Simulation summary

DFT-r2SCAN run on GaN (No. 186), ordered Al-for-Ga substitution (1 per 4 Ga sites), wurtzite structure, neutral Ga3AlN4 cell of symmetry P3m1, Al fills whole (0001) planes (remark: good to about 1 Å³) finished: volume difference from the pure host crystal per aluminum atom = -2.0 Å³